crystal	symmetry	system	method	remark	result
OH/H₂O-terminated GaN(0001) in a 3:1 ratio over all outermost Ga atoms	-	reaction O-H* + Si2Cl6 → O-Si(SiCl3)Cl2* + HCl (first ligand exchange; SiCl3 = trichlorosilyl), 1.05 nm² surface cell	rev-vdW-DF2//r2SCAN+rVV10	not checked against measurements; a more strongly bound state lies off this path; other bonds change too; the polar slab has an unscreened field	E_ads before reaction (negative = bound) -0.46 eV
Ni₂Al₃	P3̄m1	isolated [101̄0] wire in vacuum, 0.47 nm in diameter,, 9 atoms per unit cell, composition Al₅Ni₄	RPBE on rescaled r2SCAN geometries	partly reconstructed from the ideal cut; functionals differ widely on its moments; its moments gain little, and may vanish with more k-points	maximum magnetic moment per atomic site 0.00 Bohr magnetons
zinc-blende InP	F-43m	Mn on In's site, charge -1, spin 5/2, about Td symmetry, nucleus: Mn with 4 P at 2.48 Å, part of the defect and with the most spin	DD-PBE0 on HSE06 geometries	-	integrated spin magnetization in the atom's Voronoi volume 4.561 electrons
a-Ga₂O₃ + 1 H2O (incorporated molecularly or as 2 OH)	-	-	HSE06 (relaxed in HSE06)	a learned potential made the glass; not checked against measurements, and a related check on crystals missed	site-to-site scatter (1σ) next to voids of the energy to dissociate the molecule into two OH groups 0.32 eV